First-principles data

| formula | symmetry | method | remark | net magnetization [Bohr magnetons per atom] |
|---|---|---|---|---|
| cubic cesium strontium chloride | Pm$\bar{3}$m | PBE0 | - | 0.0 |
| cubic Pt$_3$Ga$_4$Sn$_3$ | Im$\bar{3}$m | r²SCAN | - | 0.0 |
| orthorhombic Ca$_2$PN$_3$ | Cmce | r²SCAN+rVV10 | - | 0.0 |
| tetragonal TiSnO3 | P4mm | r²SCAN+rVV10 | - | 0.0 |
| cubic K$_4$Au$_3$ | I$\bar{4}$3d | PBE | - | 0.0 |
| rhombohedral calcium hafnate | R3c | r²SCANh | - | 0.0 |
| orthorhombic SrCaSnS$_4$ | Ama2 | r²SCAN+rVV10 | - | 0.0 |
| orthorhombic Ba$_2$GeS$_4$ | Pnma | r²SCANh | - | 0.0 |
| trigonal ZrBe$_2$C$_2$ | P$\bar{3}$m1 | r²SCAN+rVV10 | - | 0.0 |
| trigonal Li$_2$Y$_2$CdTe$_5$ | P3m1 | r²SCAN+rVV10 | - | 0.0 |
| cubic TlSrScF$_6$ | F$\bar{4}$3m | r²SCAN0 | - | 0.0 |
| monoclinic Cu$_2$MgO$_4$ | C2/c | r²SCAN | - | 0.0 |
| tetragonal Zr$_2$CuH$_2$ | I4/mmm | r²SCAN+D3 | - | 0.0 |
| rhombohedral ZnAl$_2$TiN$_4$ | R3m | HSE06 | - | 0.0 |
| KNi4Se2 | Cmmm | r²SCAN+rVV10 | the magnetic order is undecided | 0.4 |
| tetragonal BaSnBi$_2$ | P4/mmm | r²SCAN | - | 0.0 |
| monoclinic (C$_4$H$_4$N$_2$)(C$_2$I$_2$) | C2/m | r²SCAN+D4 | - | 0.0 |
| tetragonal KAlTe$_2$ | I4/mcm | PBE | - | 0.0 |
| orthorhombic copper(II) sulfide | Cmcm | PBE | - | 0.0 |
| H2Cl2O5 | P1 | r²SCAN | - | 0.0 |
| tetragonal VFeC | P4/nmm | r²SCAN | the magnetic order is undecided | 0.9 |
| rhombohedral ScSbO$_3$ | R$\bar{3}$ | optB86b-vdW | - | 0.0 |
| monoclinic Pb$_2$HgO$_2$Cl$_2$ | C2/m | r²SCAN+rVV10 | - | 0.0 |
| trigonal CrBe$_4$Al | P3m1 | PBEsol | the magnetic order is undecided | 0.1 |
| titanite-type CaAlSiO$_4$F | - | r²SCAN | - | 0.0 |
| hexagonal RuRh$_3$B$_4$ | P$\bar{6}$m2 | r²SCAN | - | 0.0 |
| tetragonal potassium permanganate | I4$_1$/a | PBE | - | 0.0 |
| tetragonal Ba$_2$HfMoO$_6$ | I4/mmm | r²SCAN+U | - | 0.0 |
| tetragonal CaGd$_2$BeO$_5$ | I4/mcm | PBE | - | 0.0 |
| Tm3Lu3PtBi2 | P-62m | r²SCAN | 4f moments left out | 0.4 |
| monoclinic Cr(SO$_4$)Cl | C2/c | r²SCAN+U | - | 0.0 |
| hexagonal ScPdGe | P$\bar{6}$2m | r²SCAN | - | 0.0 |